Simulation summary

[PET-OMAD-S (machine-learned potential)] trigonal Y3GeTe2 (space group P-3m1) (remark: without LO-TO splitting): highest optical phonon frequency at Γ = 192 cm⁻¹
[MACE-MPA-0 (machine-learned potential)] hexagonal Mn5Ni (space group P-62m) (remark: without LO-TO splitting): highest optical phonon frequency at Γ = 223 cm⁻¹
[DFT (PBEsol)] Ti2VC (space group P63/mmc) (remark: without LO-TO splitting): highest optical phonon frequency at Γ = 643 cm⁻¹
[DFT (PBEsol)] hexagonal Zn3SeTe2 (space group P63mc) (remark: without LO-TO splitting): highest optical phonon frequency at Γ = 230 cm⁻¹
[PET-OMAD-S (machine-learned potential)] tetragonal B5N4P (space group I-4) (remark: without LO-TO splitting): highest optical phonon frequency at Γ = 1082 cm⁻¹
[PET-OMat-S (machine-learned potential)] tetragonal CaPdAuAg (space group I-4m2) (remark: without LO-TO splitting): highest optical phonon frequency at Γ = 217 cm⁻¹
[MACE-MPA-0 (machine-learned potential)] ScCr2Ga4 (space group I4/mmm) (remark: without LO-TO splitting): highest optical phonon frequency at Γ = 258 cm⁻¹
[PET-OMat-S (machine-learned potential)] rhombohedral CsReCl6 (space group R-3) (remark: without LO-TO splitting): highest optical phonon frequency at Γ = 360 cm⁻¹
[DFT (PBEsol)] tetragonal Ni7GaP2 (space group I4/mmm) (remark: without LO-TO splitting): highest optical phonon frequency at Γ = 405 cm⁻¹
[DFT (PBEsol)] tetragonal Zr4AuGa (space group P4/mcc) (remark: without LO-TO splitting): highest optical phonon frequency at Γ = 228 cm⁻¹
[DFT (PBEsol)] orthorhombic Zr6NbRh5 (space group Immm) (remark: without LO-TO splitting): highest optical phonon frequency at Γ = 218 cm⁻¹
[PET-OMat-S (machine-learned potential)] trigonal Cr2InCl6 (space group P-31m) (remark: without LO-TO splitting): highest optical phonon frequency at Γ = 279 cm⁻¹
[MACE-MPA-0 (machine-learned potential)] Au5CuBi4 (space group I4) (remark: without LO-TO splitting): highest optical phonon frequency at Γ = 147 cm⁻¹
[DFT (PBEsol)] Au8CuGe2 (space group C2/m) (remark: without LO-TO splitting): highest optical phonon frequency at Γ = 184 cm⁻¹
[DFT (PBEsol)] tetragonal TiTa4Nb5 (space group P4/mmm) (remark: without LO-TO splitting): highest optical phonon frequency at Γ = 212 cm⁻¹
[PET-OMAD-S+D3(BJ) (machine-learned potential)] monoclinic TaMoReSe6 (space group Cm) (remark: without LO-TO splitting): highest optical phonon frequency at Γ = 331 cm⁻¹
[DFT (PBEsol)] tetragonal Mg2LaZn2 (space group I4/mmm) (remark: without LO-TO splitting): highest optical phonon frequency at Γ = 268 cm⁻¹
[PET-MAD-S 1.6 (machine-learned potential)] tetragonal Sr3YZn4 (space group P4/mmm) (remark: without LO-TO splitting): highest optical phonon frequency at Γ = 134 cm⁻¹
[PET-OMat-S (machine-learned potential)] Ti3FeN (space group Cmcm) (remark: without LO-TO splitting): highest optical phonon frequency at Γ = 522 cm⁻¹
[PET-OMAD-S (machine-learned potential)] PtCu6 (space group R-3) (remark: without LO-TO splitting): highest optical phonon frequency at Γ = 228 cm⁻¹
[MACE-MPA-0 (machine-learned potential)] LaPtRhGe2 (space group P4/nmm) (remark: without LO-TO splitting): highest optical phonon frequency at Γ = 201 cm⁻¹
[PET-OMat-S (machine-learned potential)] La3Fe2B2N3 (space group I4/mmm) (remark: without LO-TO splitting): highest optical phonon frequency at Γ = 889 cm⁻¹
[DFT (PBEsol)] tetragonal Pt4Cu5 (space group I4/mmm) (remark: without LO-TO splitting): highest optical phonon frequency at Γ = 235 cm⁻¹
[PET-MAD-S 1.6 (machine-learned potential)] cubic CuSnSb (space group F-43m) (remark: without LO-TO splitting): highest optical phonon frequency at Γ = 108 cm⁻¹